Calculated properties

Rb2SrCaAsP [Pm], +3% uniaxial strain along [100], other dimensions held
functional: SevenNet-0+D3(BJ) (machine-learned potential)
energy relative to the unstrained structure: 2.582 meV/atom
uniaxial stress (+ tensile, − compressive): 0.757 GPa